First-principles data

Within r2SCAN+rVV10 with HSE06 band edges, the ZrSi2(010) [Cmcm]/IrAs3(100) [Im-3] interface (remark: this method failed a lab check: a barrier's change between two metals on one substrate) is found to have a Schottky barrier Φn of 1.04 eV and a Schottky barrier Φp of -0.308 eV. Within r2SCAN+rVV10 with HSE06 band edges, Ir(001) on V2O5(001) (shcherbinaite structure) is found to have a Schottky barrier Φn of 0.462 eV. the Fe3O4(100) [Fd-3m]/InP(100) [F-43m] interface, lattice match 2 was studied in r2SCAN+rVV10 with HSE06 band edges (remark: this method failed a lab check: a barrier's change between two metals on one substrate), where its Schottky barrier Φn equals 0.416 eV and its Schottky barrier Φp equals 0.965 eV. monolayer phosphorene on Ga(010) was studied in r2SCAN+rVV10 with HSE06 band edges (remark: the sheet didn't stay whole; this method failed a lab check: a barrier's change between two contacts, against spectra), where its Schottky barrier Φn equals 0.692 eV and its Schottky barrier Φp equals 0.825 eV. Within r2SCAN+rVV10 with HSE06 band edges, the Ni3Sn4(001) [C2/m]/SrTiO3(100) [Pm-3m] interface (remark: this method failed a lab check: a barrier's change between two metals on one substrate) is found to have a Schottky barrier Φn of 0.278 eV and a Schottky barrier Φp of 3.06 eV. Os on BP(001) was studied in r2SCAN with HSE06 band edges (remark: this method failed a lab check: a barrier's change between two contacts on one III–V crystal; this method failed a lab check: a barrier's change between two nitrides or other such compounds on Si or Ge), where its Schottky barrier Φn equals 1.13 eV and its Schottky barrier Φp equals 0.821 eV. Within r2SCAN+rVV10 with HSE06 band edges, the Cu(100) [Fm-3m]/Sr2TiO4(001) [I4/mmm] interface (remark: this method failed a lab check: a barrier's change between two metals on one substrate) is found to have a Schottky barrier Φn of 0.798 eV and a Schottky barrier Φp of 2.74 eV. Within r2SCAN+rVV10 with HSE06 band edges, the HfSi(210) [Pnma]/CuBS2(101) [I-42d] interface (remark: this method failed a lab check: a barrier's change between two metals on one substrate) is found to have a Schottky barrier Φn of 1.76 eV and a Schottky barrier Φp of 0.976 eV. Within r2SCAN+rVV10 with HSE06 band edges, the PtCoO2(0001) [R-3m]/CuInSe2(110) [I-42d] interface (remark: this method failed a lab check: a barrier's change between two metals on one substrate) is found to have a Schottky barrier Φn of -0.186 eV and a Schottky barrier Φp of 0.928 eV. Within r2SCAN with HSE06 band edges, the α-FeSi2/SiGe(100) interface is found to have a Schottky barrier Φn of 0.777 eV and a Schottky barrier Φp of 0.257 eV. Within r2SCAN+rVV10 with HSE06 band edges, Im-3m V(111) on P-6m2 InSe(0001) (remark: this method failed a lab check: a barrier's change between two metals on one substrate) is found to have a Schottky barrier Φn of 0.651 eV and a Schottky barrier Φp of 0.450 eV. Within r2SCAN+rVV10 with HSE06 band edges, monolayer PtS2 on Sb(01-12) (remark: this method failed a lab check: a barrier's change between two contacts, against spectra) is found to have a Schottky barrier Φn of 0.625 eV and a Schottky barrier Φp of 2.03 eV. Within r2SCAN+rVV10 with HSE06 band edges, the TiN(100) [Fm-3m]/ThNiSn(100) [F-43m] interface (remark: this method failed a lab check: a barrier's change between two metals on one substrate) is found to have a Schottky barrier Φn of -0.0731 eV and a Schottky barrier Φp of 0.305 eV. the CoGa(110) [Pm-3m]/K2O(110) [Fm-3m] interface, lattice match 3 was studied in r2SCAN+rVV10 with HSE06 band edges (remark: this method failed a lab check: a barrier's change between two metals on one substrate), where its Schottky barrier Φn equals 1.65 eV and its Schottky barrier Φp equals 1.57 eV. Within r2SCAN+rVV10 with HSE06 band edges, the TaSi2(0001) [P6_422]/BaSiO3(001) [P2_12_12_1] interface (remark: this method failed a lab check: a barrier's change between two metals on one substrate) is found to have a Schottky barrier Φn of 1.10 eV and a Schottky barrier Φp of 5.36 eV. Within r2SCAN+rVV10 with HSE06 band edges, the Cu(111) [Fm-3m]/Ag3AsS3(11-20) [R3c] interface (remark: this method failed a lab check: a barrier's change between two metals on one substrate) is found to have a Schottky barrier Φn of 0.860 eV and a Schottky barrier Φp of 0.917 eV.